Computed values

Crystal & Symmetry & Case & Method & Remark & Result \\
\hline
Sr3Sc3Sb4 & P4/m & - & r2SCAN & - & density 4.72 g/cm³; energy above competing phases 111 meV/atom; cohesive energy 3.79 eV/atom \\
Rb₄LiInSn₃ & Cc, No. 9 & - & HSE06 & - & computed band gap 1.04 eV \\
ScAlP₂ & Pmn2₁, No. 31 & - & r²SCAN+rVV10 & - & density 2.74 g/cm³; energy above competing phases 208 meV/atom; cohesive energy 4.77 eV/atom; states at Fermi level 0.01 per eV per atom \\
ScMnNi₄ & F-43m, No. 216 & (331) face & r2SCAN & - & surface energy 2.20 J/m2 \\
Sr2LaGaS5 & Pna21 & - & r2SCAN & - & magnetic moment 0.00 μB/atom \\
Ga₂SiO₅ & P2₁/c, No. 14 & - & r2SCAN & - & formation energy -2.37 eV/atom \\
Zn3Fe2SiS8 & P-4 & (112) surface & r2SCAN & may be polar & surface energy 0.64 J/m2 \\
Ga₂AlB₃ & P-3, No. 147 & - & r2SCAN & - & volume 12.2 Å³/atom \\
copper sulphate (CuSO₄) & C2/c, No. 15 & - & r²SCAN+U & - & shear modulus 40 GPa; Young's modulus 98 GPa \\
Mn3AlAs3 & C2221 & - & r²SCAN+rVV10 & - & density 4.72 g/cm³; energy above competing phases 26 meV/atom; cohesive energy 3.77 eV/atom \\
FePdAs & I-4m2, No. 119 & - & r2SCAN & - & magnetic moment 0.00 μB/atom \\
beryllium silicon nitride (BeSiN₂) & P-4m2, No. 115 & - & r2SCAN & - & shear modulus 193.9 GPa; Young's modulus 461 GPa \\
Ti₄Fe₇CuSn₂Ge₂ & Cmm2, No. 35 & - & r2SCAN & - & magnetic moment 0.09 μB/atom \\
Na4Li7Cu3SnTe9 & C2221 & (710) surface & r2SCAN & - & surface energy 0.30 J/m2 \\
CsCuPoTe₃ & P2₁2₁2₁, No. 19 & - & r²SCAN+rVV10 & - & magnetic moment 0.00 μB/atom \\
NaCaNi₂Ti₈N₁₂ & C2/m, No. 12 & - & r2SCAN & - & density 4.93 g/cm³; energy above competing phases 80 meV/atom; cohesive energy 5.87 eV/atom; states at Fermi level 0.19 per eV per atom \\